Relaxed structures from a DFT study of an Al vacancy near the interface of pseudomorphic Al0.5Ga0.5N on GaN(0001)

They can include metastable forms and reference structures, such as a clean host or a free molecule. Learned potentials proposed many of the starting structures, and made any amorphous part.

A periodic cell (Al79Ga240N320, charge +3), relaxed in HSE06:
639
Lattice="12.7344 11.0283 0 -12.7344 11.0283 0 0 0 25.6158" pbc="T T T"
N 0.005 1.839 0.73
N -4.776 4.594 0.683
N -1.587 4.596 0.727
N 1.591 4.593 0.682
N 4.776 4.596 0.727
N -6.369 7.352 0.685
N -3.182 7.354 0.729
N -0.002 7.351 0.681
N 3.186 7.353 0.726
N 6.365 7.351 0.682
N -11.139 10.113 0.731
N -7.962 10.11 0.685
N -4.774 10.111 0.729
N -1.595 10.109 0.683
N 1.594 10.111 0.725
N 4.774 10.108 0.68
N 7.962 10.111 0.726
N 11.143 10.109 0.684
N -9.553 12.865 0.686
N -6.367 12.867 0.729
N -3.187 12.866 0.684
N 0.001 12.868 0.727
N 3.182 12.865 0.681
N 6.37 12.868 0.726
N 9.552 12.865 0.682
N -4.778 15.622 0.683
N -1.59 15.625 0.729
N 1.59 15.623 0.684
N 4.778 15.625 0.728
N -3.181 18.382 0.728
N -0.001 18.382 0.685
N 3.186 18.384 0.73
Ga -3.188 3.674 1.334
Ga 3.179 3.674 1.339
Ga -4.78 6.431 1.336
Ga -1.586 6.437 1.347
Ga 1.587 6.432 1.333
Ga 4.78 6.438 1.348
Ga -6.372 9.188 1.338
Ga -0.005 9.189 1.334
Ga 3.188 9.195 1.347
Ga 6.362 9.188 1.334
Ga 9.556 9.193 1.348
Ga -7.964 11.945 1.341
Ga -1.597 11.945 1.336
Ga 4.77 11.945 1.333
Ga 11.139 11.945 1.337
Ga 1.596 11.951 1.347
Ga 7.964 11.95 1.347
Ga -3.189 14.701 1.337
Ga 0.005 14.707 1.349
Ga 3.178 14.701 1.335
Ga 6.372 14.707 1.348
Ga -4.781 17.459 1.336
Ga -1.587 17.464 1.35
Ga 1.587 17.458 1.336
Ga 4.781 17.464 1.35
Ga -0.004 20.216 1.339
Ga 0.006 3.679 1.351
Ga -9.545 9.194 1.354
Ga -3.179 9.194 1.35
Ga -11.137 11.951 1.356
Ga -4.77 11.951 1.351
Ga -6.362 14.708 1.35
N -3.189 3.677 3.295
N -0.001 3.677 3.308
N 3.18 3.675 3.302
N -4.781 6.434 3.297
N -1.593 6.437 3.303
N 1.587 6.434 3.293
N 4.775 6.435 3.303
N -9.552 9.194 3.313
N -6.372 9.192 3.3
N -3.187 9.194 3.306
N -0.006 9.192 3.294
N 3.182 9.193 3.301
N 6.363 9.19 3.294
N 9.55 9.192 3.304
N -11.143 11.949 3.316
N -7.965 11.948 3.305
N -4.778 11.95 3.308
N -1.598 11.948 3.297
N 1.59 11.95 3.303
N 4.771 11.947 3.293
N 7.958 11.949 3.302
N 11.14 11.948 3.301
N -6.368 14.706 3.306
N -3.19 14.703 3.299
N -0.002 14.706 3.305
N 3.179 14.704 3.296
N 6.366 14.706 3.303
N -4.78 17.46 3.297
N -1.593 17.463 3.306
N 1.588 17.461 3.298
N 4.775 17.464 3.307
N -0.002 20.219 3.304
Ga -0.004 1.84 3.933
Ga -4.779 4.598 3.929
Ga -1.598 4.599 3.924
Ga 1.59 4.601 3.928
Ga 4.775 4.598 3.929
Ga -6.369 7.355 3.933
Ga -3.188 7.355 3.927
Ga -0.002 7.357 3.929
Ga 3.18 7.355 3.925
Ga 6.366 7.355 3.93
Ga -11.146 10.11 3.936
Ga -7.959 10.111 3.935
Ga -4.779 10.111 3.933
Ga -1.594 10.112 3.932
Ga 1.588 10.111 3.926
Ga 4.773 10.111 3.929
Ga 7.954 10.109 3.925
Ga 11.139 10.109 3.929
Ga -9.552 12.869 3.939
Ga -6.369 12.868 3.932
Ga -3.186 12.867 3.935
Ga -0.005 12.866 3.928
Ga 3.181 12.867 3.929
Ga 6.362 12.866 3.925
Ga 9.546 12.869 3.928
Ga -4.777 15.624 3.934
Ga -1.596 15.621 3.929
Ga 1.589 15.622 3.931
Ga 4.771 15.622 3.927
Ga -3.188 18.379 3.928
Ga -0.002 18.378 3.931
Ga 3.18 18.378 3.929
N -0.004 1.839 5.908
N -4.782 4.598 5.891
N -1.601 4.601 5.887
N 1.587 4.603 5.889
N 4.774 4.599 5.891
N -6.373 7.356 5.896
N -3.192 7.357 5.89
N -0.006 7.357 5.888
N 3.179 7.356 5.886
N 6.363 7.355 5.89
N -11.147 10.112 5.913
N -7.963 10.111 5.901
N -4.785 10.114 5.899
N -1.599 10.113 5.892
N 1.586 10.111 5.887
N 4.77 10.111 5.888
N 7.953 10.11 5.888
N 11.136 10.109 5.894
N -9.557 12.869 5.912
N -6.374 12.868 5.896
N -3.193 12.867 5.897
N -0.008 12.866 5.89
N 3.177 12.867 5.889
N 6.36 12.867 5.887
N 9.543 12.87 5.89
N -4.783 15.623 5.896
N -1.6 15.621 5.891
N 1.586 15.623 5.892
N 4.769 15.623 5.889
N -3.19 18.379 5.891
N -0.006 18.378 5.894
N 3.178 18.38 5.895
Ga -3.192 3.681 6.513
Ga -0.008 3.692 6.505
Ga 3.181 3.692 6.51
Ga -4.78 6.436 6.517
Ga -1.599 6.442 6.514
Ga 1.587 6.445 6.514
Ga 4.77 6.44 6.517
Ga -9.547 9.185 6.516
Ga -6.37 9.192 6.526
Ga -3.19 9.195 6.519
Ga -0.006 9.196 6.517
Ga 3.177 9.194 6.517
Ga 6.36 9.192 6.516
Ga 9.539 9.187 6.514
Ga -7.956 11.948 6.519
Ga -1.599 11.95 6.521
Ga 1.584 11.948 6.517
Ga 4.768 11.948 6.516
Ga 7.948 11.947 6.513
Ga 11.127 11.946 6.507
Ga -11.148 11.951 6.524
Ga -4.783 11.951 6.529
Ga -6.373 14.705 6.527
Ga -3.191 14.704 6.523
Ga -0.007 14.702 6.518
Ga 3.178 14.702 6.516
Ga 6.36 14.704 6.515
Ga -4.783 17.461 6.519
Ga -1.602 17.457 6.517
Ga 1.586 17.457 6.517
Ga 4.772 17.458 6.517
Ga -0.013 20.212 6.51
N -3.193 3.68 8.478
N -0.013 3.695 8.475
N 3.178 3.698 8.473
N -4.783 6.437 8.48
N -1.602 6.444 8.479
N 1.584 6.446 8.473
N 4.768 6.442 8.479
N -9.546 9.183 8.496
N -6.38 9.195 8.496
N -3.196 9.197 8.484
N -0.01 9.198 8.477
N 3.175 9.195 8.48
N 6.36 9.194 8.477
N 9.541 9.188 8.482
N -7.962 11.947 8.492
N 1.581 11.95 8.48
N 4.766 11.949 8.477
N 7.947 11.947 8.479
N 11.122 11.945 8.479
N -11.15 11.952 8.545
N -4.794 11.953 8.502
N -1.606 11.952 8.483
N -6.379 14.699 8.496
N -3.196 14.703 8.485
N -0.01 14.703 8.482
N 3.176 14.703 8.478
N 6.36 14.704 8.479
N -4.785 17.46 8.481
N -1.603 17.457 8.483
N 1.585 17.458 8.482
N 4.771 17.457 8.484
N -0.015 20.21 8.484
Ga -0.052 1.869 9.05
Ga -4.787 4.599 9.102
Ga -1.612 4.614 9.1
Ga 1.586 4.618 9.101
Ga 4.773 4.613 9.117
Ga -6.373 7.351 9.106
Ga -3.195 7.361 9.106
Ga -0.006 7.365 9.104
Ga 3.176 7.36 9.111
Ga 6.36 7.358 9.107
Ga -11.151 10.067 9.058
Ga -7.96 10.116 9.121
Ga -4.782 10.113 9.117
Ga -1.599 10.115 9.108
Ga 1.583 10.113 9.109
Ga 4.768 10.112 9.105
Ga 7.946 10.108 9.105
Ga 11.125 10.104 9.097
Ga -9.519 12.91 9.068
Ga -6.379 12.869 9.137
Ga -3.193 12.868 9.115
Ga -0.011 12.864 9.11
Ga 3.174 12.864 9.105
Ga 6.352 12.865 9.104
Ga 9.526 12.874 9.098
Ga -4.784 15.625 9.113
Ga -1.604 15.615 9.109
Ga 1.584 15.614 9.104
Ga 4.767 15.615 9.105
Ga -3.197 18.375 9.107
Ga -0.012 18.362 9.101
Ga 3.179 18.36 9.105
N -0.035 1.856 11.081
N -4.784 4.598 11.066
N -1.611 4.605 11.07
N 1.574 4.614 11.05
N 4.769 4.606 11.067
N -6.376 7.356 11.072
N -3.201 7.36 11.072
N -0.01 7.367 11.064
N 3.173 7.357 11.074
N 6.366 7.361 11.066
N -11.151 10.094 11.095
N -7.975 10.129 11.113
N -4.793 10.114 11.085
N -1.604 10.116 11.069
N 1.58 10.112 11.072
N 4.771 10.113 11.066
N 7.953 10.11 11.07
N 11.138 10.111 11.071
N -9.557 12.905 11.081
N -6.424 12.854 11.136
N -3.209 12.866 11.08
N -0.018 12.863 11.075
N 3.175 12.866 11.066
N 6.355 12.865 11.069
N 9.541 12.872 11.066
N -4.789 15.621 11.077
N -1.607 15.615 11.075
N 1.584 15.617 11.068
N 4.765 15.615 11.071
N -3.194 18.377 11.073
N -0.006 18.374 11.07
N 3.173 18.369 11.077
Ga -11.151 11.965 11.252
Ga -3.199 3.684 11.697
Ga -0.005 3.722 11.666
Ga -4.782 6.432 11.702
Ga 4.772 6.447 11.702
Ga -1.6 6.456 11.683
Ga 1.579 6.453 11.71
Ga -9.541 9.163 11.681
Ga -6.367 9.184 11.706
Ga -3.189 9.199 11.697
Ga -0.012 9.202 11.706
Ga 3.177 9.199 11.696
Ga 6.356 9.193 11.704
Ga 9.533 9.184 11.693
Ga -4.797 11.95 11.711
Ga -1.61 11.949 11.709
Ga 1.582 11.949 11.696
Ga 4.761 11.945 11.705
Ga 7.941 11.946 11.686
Ga 11.107 11.94 11.677
Ga -8.029 11.959 11.741
Ga -6.387 14.719 11.708
Ga -3.202 14.702 11.712
Ga -0.011 14.698 11.696
Ga 3.173 14.695 11.705
Ga 6.361 14.7 11.692
Ga -1.609 17.448 11.688
Ga 1.58 17.441 11.7
Ga 4.778 17.446 11.688
Ga -4.791 17.461 11.706
Ga -0.03 20.198 11.68
Ga 3.167 3.736 11.774
N 0.022 3.737 13.635
N 3.142 3.865 13.642
N -1.575 6.481 13.646
N 7.978 11.961 13.645
N -1.582 17.462 13.647
N 4.822 17.453 13.65
N -3.21 3.659 13.675
N -4.8 6.408 13.674
N 1.527 6.471 13.68
N 4.825 6.502 13.656
N -9.503 9.148 13.652
N -6.391 9.155 13.681
N -3.166 9.219 13.658
N -0.046 9.199 13.676
N 3.209 9.223 13.654
N 6.344 9.191 13.675
N 9.588 9.21 13.652
N -1.645 11.937 13.679
N 4.739 11.933 13.675
N 11.103 11.926 13.664
N -4.796 11.966 13.675
N 1.612 11.971 13.653
N -6.355 14.729 13.672
N -3.233 14.684 13.684
N 0.018 14.717 13.654
N 3.15 14.682 13.677
N 6.402 14.713 13.651
N 1.553 17.428 13.678
N -4.808 17.45 13.678
N -0.041 20.181 13.666
N -8.12 11.903 13.865
Al 1.622 4.644 14.229
Ga 4.74 4.628 14.234
Ga -0.317 2.055 14.349
Al -4.783 4.591 14.257
Ga -1.63 4.665 14.268
Al -6.354 7.32 14.262
Ga -3.194 7.37 14.274
Al -0.016 7.39 14.253
Ga 3.184 7.368 14.255
Al 6.374 7.376 14.255
Al -7.938 9.97 14.316
Ga -4.771 10.111 14.288
Al -1.602 10.122 14.261
Ga 1.589 10.119 14.27
Al 4.772 10.114 14.256
Ga 7.957 10.112 14.271
Al 11.127 10.096 14.269
Ga -6.347 12.926 14.335
Al -3.199 12.868 14.264
Ga -0.009 12.862 14.273
Al 3.175 12.86 14.259
Ga 6.355 12.861 14.271
Al 9.49 12.874 14.254
Al -4.784 15.635 14.264
Ga -1.604 15.604 14.275
Al 1.582 15.594 14.261
Ga 4.782 15.593 14.275
Al -0.033 18.306 14.259
Ga 3.206 18.273 14.282
Ga -3.191 18.377 14.273
Ga -11.129 9.711 14.372
N -9.359 12.156 14.466
N -9.431 12.348 15.708
N 1.552 4.599 16.147
N 9.537 12.844 16.146
N -0.033 18.343 16.15
N 0.061 1.852 16.182
N -4.797 4.562 16.153
N -1.55 4.608 16.223
N 4.838 4.644 16.225
N -6.386 7.3 16.156
N -3.154 7.364 16.232
N -0.048 7.35 16.154
N 3.217 7.375 16.228
N 6.36 7.357 16.155
N -7.953 10.003 16.184
N -11.118 10.055 16.218
N -4.741 10.118 16.243
N -1.628 10.095 16.158
N 1.62 10.127 16.23
N 4.749 10.094 16.154
N 8.001 10.132 16.228
N 11.12 10.084 16.154
N -3.207 12.848 16.159
N 3.154 12.844 16.155
N 0.03 12.88 16.231
N 6.404 12.877 16.229
N -4.803 15.611 16.162
N -1.563 15.633 16.232
N 1.56 15.593 16.155
N 4.81 15.624 16.231
N -3.146 18.397 16.23
N 3.217 18.366 16.231
N -6.295 12.893 16.264
Al -11.17 11.869 16.711
Ga -3.189 3.67 16.808
Al 0.017 3.711 16.815
Ga -4.769 6.406 16.811
Al -1.587 6.444 16.805
Ga 1.564 6.502 16.802
Al 4.814 6.497 16.793
Al -9.508 9.131 16.84
Ga -6.321 9.122 16.833
Al -3.165 9.188 16.807
Ga -0.012 9.206 16.807
Al 3.192 9.207 16.796
Ga 6.366 9.204 16.806
Al 9.547 9.185 16.803
Ga -7.802 11.84 16.81
Al -4.724 11.941 16.82
Ga -1.592 11.944 16.809
Ga 4.768 11.942 16.805
Al 7.964 11.948 16.802
Ga 11.108 11.913 16.823
Al 1.6 11.95 16.799
Al -6.339 14.726 16.822
Ga -3.189 14.698 16.81
Al 0.005 14.698 16.802
Ga 3.177 14.687 16.807
Al 6.379 14.696 16.802
Al -1.594 17.447 16.805
Ga 1.581 17.426 16.815
Al 4.796 17.434 16.81
Ga -4.775 17.463 16.809
Ga -0.053 20.161 16.836
Ga 3.191 4.035 16.87
N -11.069 11.971 18.583
N 0.044 3.69 18.684
N 3.161 3.66 18.726
N -1.551 6.447 18.692
N 4.817 6.458 18.686
N -9.509 9.197 18.702
N -3.142 9.205 18.697
N 3.223 9.212 18.689
N 9.596 9.212 18.69
N -7.983 11.922 18.722
N -4.732 11.961 18.703
N 1.63 11.967 18.692
N 8.008 11.968 18.689
N -6.324 14.727 18.702
N 0.037 14.722 18.693
N 6.41 14.72 18.692
N -1.551 17.481 18.693
N 4.817 17.475 18.696
N -3.204 3.653 18.757
N -4.799 6.407 18.764
N 1.565 6.416 18.754
N -6.385 9.16 18.774
N -0.027 9.172 18.762
N 6.344 9.177 18.761
N -1.619 11.928 18.764
N 4.751 11.93 18.76
N 11.134 11.928 18.753
N -3.21 14.685 18.764
N 3.157 14.684 18.762
N -4.799 17.446 18.763
N 1.564 17.439 18.764
N -0.022 20.199 18.765
Ga 0.031 1.841 19.321
Al -4.777 4.585 19.34
Ga -1.585 4.601 19.343
Al 1.573 4.604 19.347
Al -6.364 7.334 19.349
Ga -3.17 7.354 19.344
Al -0.005 7.355 19.34
Ga 3.199 7.368 19.339
Al 6.373 7.358 19.339
Ga -11.12 10.11 19.328
Al -7.951 10.088 19.343
Al -1.591 10.106 19.341
Ga 1.605 10.117 19.338
Al 4.775 10.109 19.335
Ga 7.974 10.116 19.341
Al 11.14 10.1 19.346
Al -9.54 12.857 19.306
Ga -6.337 12.876 19.345
Al -3.177 12.863 19.345
Ga 0.015 12.869 19.34
Al 3.183 12.86 19.336
Ga 6.382 12.868 19.338
Al 9.551 12.864 19.34
Al -4.764 15.626 19.344
Ga -1.576 15.624 19.342
Al 1.59 15.61 19.34
Ga 4.79 15.617 19.342
Ga -3.168 18.385 19.343
Al 0 18.364 19.348
Ga 4.822 4.62 19.357
Ga -4.752 10.107 19.352
Ga 3.199 18.362 19.353
N -4.802 4.571 21.226
N 1.566 4.572 21.219
N -6.397 7.328 21.232
N -0.029 7.329 21.224
N 6.337 7.332 21.224
N -7.988 10.091 21.221
N -1.623 10.088 21.228
N 4.746 10.088 21.224
N 11.116 10.09 21.225
N -9.581 12.846 21.188
N -3.215 12.846 21.23
N 3.154 12.845 21.225
N 9.528 12.844 21.223
N -4.806 15.604 21.229
N 1.561 15.603 21.227
N -0.028 18.362 21.23
N 0.049 1.85 21.269
N -1.552 4.608 21.292
N 4.808 4.612 21.294
N -3.147 7.366 21.297
N 3.219 7.369 21.291
N -11.104 10.136 21.274
N -4.74 10.124 21.301
N 1.626 10.126 21.293
N 7.997 10.127 21.294
N -6.336 12.882 21.291
N 0.034 12.883 21.296
N 6.406 12.882 21.293
N -1.557 15.642 21.296
N 4.811 15.638 21.296
N -3.147 18.399 21.296
N 3.219 18.396 21.299
Ga -3.188 3.668 21.872
Al 0.012 3.676 21.867
Ga 3.179 3.667 21.869
Ga -4.779 6.423 21.874
Al -1.58 6.435 21.872
Ga 1.587 6.432 21.871
Al 4.785 6.442 21.873
Al -9.539 9.192 21.868
Ga -6.37 9.18 21.875
Al -3.171 9.191 21.875
Ga -0.005 9.186 21.87
Al 3.193 9.196 21.869
Ga 6.361 9.187 21.869
Al 9.561 9.193 21.873
Ga -7.965 11.941 21.869
Al -4.763 11.948 21.874
Ga -1.596 11.94 21.872
Ga 4.77 11.941 21.868
Al 7.971 11.949 21.87
Ga 11.142 11.941 21.868
Al -11.126 11.951 21.867
Al 1.602 11.95 21.869
Al -6.353 14.707 21.874
Ga -3.187 14.699 21.874
Al 0.01 14.706 21.872
Ga 3.178 14.695 21.871
Al 6.378 14.704 21.871
Ga -4.781 17.457 21.872
Al -1.582 17.464 21.874
Ga 1.586 17.45 21.877
Al 4.787 17.459 21.876
Ga -0.003 20.213 21.87
N -3.212 3.656 23.823
N 0.041 3.692 23.755
N 3.153 3.653 23.817
N -4.806 6.413 23.826
N 1.561 6.411 23.821
N -1.553 6.451 23.761
N 4.813 6.452 23.761
N -9.514 9.213 23.758
N -6.401 9.171 23.825
N -3.146 9.209 23.764
N -0.031 9.169 23.823
N 3.222 9.21 23.759
N 6.338 9.171 23.822
N 9.592 9.212 23.762
N -7.993 11.929 23.819
N -1.624 11.927 23.825
N 4.745 11.928 23.822
N 11.118 11.929 23.819
N -11.1 11.969 23.755
N -4.74 11.968 23.763
N 1.629 11.967 23.761
N 8 11.968 23.76
N -6.33 14.724 23.762
N -3.215 14.685 23.826
N 0.037 14.725 23.763
N 3.152 14.685 23.824
N 6.406 14.724 23.761
N -4.806 17.443 23.824
N 1.561 17.443 23.827
N -1.553 17.483 23.764
N 4.813 17.482 23.765
N -0.026 20.202 23.821
Ga 0.011 1.841 24.397
Al -4.777 4.592 24.403
Ga -1.582 4.597 24.394
Al 1.591 4.592 24.402
Ga 4.784 4.599 24.395
Al -6.369 7.349 24.404
Ga -3.175 7.354 24.396
Al -0.001 7.35 24.401
Ga 3.192 7.357 24.394
Al 6.367 7.351 24.402
Ga -11.132 10.114 24.397
Al -7.961 10.107 24.404
Ga -4.767 10.112 24.396
Al -1.593 10.107 24.403
Ga 1.6 10.113 24.392
Al 4.774 10.108 24.4
Ga 7.968 10.113 24.393
Al 11.144 10.108 24.403
Al -9.551 12.864 24.407
Ga -6.359 12.869 24.397
Al -3.185 12.864 24.404
Ga 0.008 12.869 24.394
Al 3.182 12.863 24.401
Ga 6.376 12.869 24.392
Al 9.552 12.864 24.402
Al -4.776 15.622 24.404
Ga -1.583 15.626 24.396
Al 1.59 15.62 24.404
Ga 4.783 15.625 24.395
Ga -3.175 18.384 24.395
Al -0.001 18.379 24.404
Ga 3.192 18.384 24.396
